Calculated properties

- LiLaS2 [R3m, rhombohedral]: vdW-DF-C09 volume 24 Å³/atom
- Li2GeMoN4 [I-4, tetragonal]: r2SCAN mean electron mass 0.61 m_e